First-principles data

vdW-DF-cx predicts that Bi2FeAlO6 (R3) (+2% biaxial strain in the (0001) plane) (remark: not the ground state) has an electron effective mass m* of 3.93 m₀.
WC gives InNbC2 (P6_3mc) an electron effective mass m* of 0.49 m₀.
LDA predicts that Li2TiGeO5 (P4/nmm) (at 5 GPa) has an electron effective mass m* of 2.51 m₀.
r2SCAN predicts that InSc2BN4 (Cm) (under biaxial strain of +0.75% in the (010) plane) has an electron effective mass m* of 0.21 m₀.
PBE+D3 predicts that ordered Mg0.5Zn0.5O (P3m1) (+1.6% [0001] uniaxial strain) has an electron effective mass m* of 0.26 m₀.
LDA gives ZnSiO3 (R32) (+4.5% uniaxial strain along [11-20]) an electron effective mass m* of 0.32 m₀.
PBE predicts that ordered Ge0.5Si0.5O2 (Fmmm) has an electron effective mass m* of 0.53 m₀.
mBJ predicts that GeHf5N8 (I-4) has an electron effective mass m* of 0.87 m₀.
Experimentally, HgTe (zincblende) has an electron mass of 0.03 m_e (density-of-states). PBEsol predicts that cinnabar HgTe has an electron effective mass m* of 0.59 m₀.
PBEsol gives ordered Ga0.5Al0.5N (P3m1) an electron effective mass m* of 0.23 m₀.
LAK gives LuGaO3 (P6_3/mmc) an electron effective mass m* of 0.34 m₀.
LAK predicts that AlGa2BN4 (Pm) has an electron effective mass m* of 0.30 m₀.
PBE predicts that K5Sr2Sb3 (I4/mmm) has an electron effective mass m* of 0.15 m₀.
LDA gives CsMgF3 (Pm-3m) (on the lattice of RbMgF3) an electron effective mass m* of 0.42 m₀.
LDA predicts that h-BN (P63/mmc) (-0.75% biaxial strain in the (0001) plane) has an electron effective mass m* of 0.50 m₀.
LDA predicts that InPb2VO6 (Amm2) (lattice parameters set to ScPb2VO6 values) has an electron effective mass m* of 1.30 m₀.
LDA predicts that TlO4Cl (F-43m) (under biaxial strain of -1.5% in the (001) plane) has an electron effective mass m* of 0.75 m₀.
RPBE gives SnSi5C6 (P31m) (remark: doubtful) an electron effective mass m* of 0.40 m₀.
GLLB-SC gives Al3As2Sb (Cm) (under biaxial strain of +3% in the (001) plane) an electron effective mass m* of 0.38 m₀.
LDA predicts that ordered Sn0.75Si0.25C (P-43m) has an electron effective mass m* of 3.49 m₀.
GLLB-SC predicts that ordered W0.5Mo0.5Te2 (P-3m1) (under biaxial strain of +1.6% in the (0001) plane) has an electron effective mass m* of 0.76 m₀.
PBE gives ordered W0.5Mo0.5S2 (Cm) (under biaxial strain of -2.4% in the (100) plane) (remark: doubtful) an electron effective mass m* of 0.54 m₀.
PBE gives TiSi3O8 (C2/m) (lattice parameters set to GeSi3O8 values) (remark: doubtful) an electron effective mass m* of 2.35 m₀.
PBE predicts that an atomically thin sheet of MnI2 (-1% uniaxial strain along the shortest lattice vector) (remark: doubtful) has an electron effective mass m* of 0.91 m₀.